Computed values

1. TaYN₂O(0 0 1) surface in #62, 11.0 Å slab: SevenNet-l3i5 (machine-learned potential) E_surf 1.35 J m⁻²
2. Cu₂AuPd₂(0 0 1) surface in #12, 12.9 Å slab: WC (remark: doubtful: it includes the strain energy of another functional's geometry) E_surf 1.99 J m⁻²
3. RuTi₂(1 0 0) surface in #139, 6.1 Å slab: PET-OMat-S (machine-learned potential) E_surf 2.40 J m⁻²
4. CsCu2Cl2I in P21/m, (100) surface, 7.1 Å film: r²SCAN E_surf 0.15 J m⁻²
5. Y8IrZn2 in C2/m, (110) surface, 9.6 Å film: r²SCAN E_surf 1.07 J m⁻²
6. PtCoFe₂(1 0 0) surface in #119, 3.6 Å slab: HISS (remark: doubtful: it includes the strain energy of another functional's geometry) E_surf 1.68 J m⁻²
7. CuNiCo(1 1 0) surface in #99, 3.5 Å slab: HISS (remark: doubtful: it includes the strain energy of another functional's geometry) E_surf 1.35 J m⁻²
8. Zn₃Zr(0001) surface in #194, 4.3 Å slab: r2SCAN+SOC E_surf 1.45 J m⁻²
9. AlGaAu₂Ca(1 0 0) surface in #119, 6.2 Å slab: GGA-PBEsol E_surf 1.07 J m⁻²
10. BiSnAg₂Au₂(1 0 0) surface in #107, 4.1 Å slab: HSE (remark: doubtful: it includes the strain energy of another functional's geometry) E_surf 0.63 J m⁻²
11. AlGa₂NAs₂(0 1 0) surface in #8, 3.7 Å slab: r2SCAN+SOC (remark: doubtful: it includes the strain energy of another functional's geometry) E_surf 0.51 J m⁻²
12. L12 Ir₃Ti(1 1 1) surface in #221, 11.1 Å slab: optB88-vdW E_surf 2.79 J m⁻²
13. L21 AlCo₂Zr(1 1 0) surface, 6.4 Å slab: HSE (remark: doubtful: it includes the strain energy of another functional's geometry) E_surf 2.03 J m⁻²
14. VMo in Pm-3m, (110) surface, 6.4 Å film: r2SCAN+rVV10 (remark: doubtful: it includes the strain energy of another functional's geometry) E_surf 3.28 J m⁻²
15. GaCu₂La₂(1 0 1) surface in #127, 3.5 Å slab: WC (remark: doubtful: it includes the strain energy of another functional's geometry) E_surf 1.33 J m⁻²
16. CaMgY2 in P4/mmm, (110) surface, 5.3 Å film: GGA-PBEsol E_surf 0.81 J m⁻²
17. Cu₂AgAu₂Pd₂(0 0 1) surface in #12, 17.7 Å slab: r2SCAN+SOC E_surf 1.48 J m⁻²
18. Cu₆NiPt₅(0 0 1) surface in #71, 17.1 Å slab: HSE (remark: doubtful: it includes the strain energy of another functional's geometry) E_surf 1.75 J m⁻²
19. NbCu2 in P6/mmm, (11-20) surface, 6.4 Å film: optB86b-vdW (remark: doubtful: it includes the strain energy of another functional's geometry) E_surf 2.42 J m⁻²
20. TlMnVCl6 in P312, (11-20) surface, 6.3 Å film: GGA-PBEsol E_surf 0.16 J m⁻²
21. PtCaGe(1 0 0) surface in #44, 10.8 Å slab: HSE (remark: doubtful: it includes the strain energy of another functional's geometry) E_surf 1.10 J m⁻²
22. Rh₂PrSi₂(1 0 0) surface in #139, 4.0 Å slab: SevenNet-l3i5 (machine-learned potential) E_surf 1.48 J m⁻²
23. ZnTi₂N(0 0 1) surface in #63, 4.1 Å slab: PET-OMat-S (machine-learned potential) E_surf 1.59 J m⁻²
24. Ti2Ru3Ga in P-3m1, (10-10) surface, 3.7 Å film: r²SCAN E_surf 2.77 J m⁻²
25. CdGePAs in Cc, (010) surface, 4.1 Å film: r²SCAN E_surf 0.53 J m⁻²
26. Zr4InSiC2 in P-6m2, (11-20) surface, 6.6 Å film: r²SCAN E_surf 1.92 J m⁻²
27. MgBaAsF(1 0 0) surface in #129, 10.9 Å slab: N12-SX (remark: doubtful: it includes the strain energy of another functional's geometry) E_surf 0.80 J m⁻²
28. IrPTe(0 0 1) surface in #198, 6.0 Å slab: HSE E_surf 1.18 J m⁻²
29. Sb4Se3Te3 in Immm, (001) surface, 10.8 Å film: BLYP (remark: doubtful: it includes the strain energy of another functional's geometry) E_surf -0.02 J m⁻²
30. WHf₃C₄(0 1 0) surface in #12, 8.0 Å slab: GGA-PBEsol E_surf 3.43 J m⁻²
31. NiPtFe₂(1 0 0) surface in #119, 7.3 Å slab: vdW-DF2 (remark: doubtful: it includes the strain energy of another functional's geometry) E_surf 1.83 J m⁻²
32. AlAg(0 0 1) surface in #227, 8.0 Å slab: HSE (remark: doubtful: it includes the strain energy of another functional's geometry) E_surf 1.03 J m⁻²